First-principles data

ωB97X-D3(BJ) gives gaseous ScCl3(OH2)⁻ (doublet, anion of: aquatrichloroscandium) a widest Cl–Sc–O angle of 146 degrees.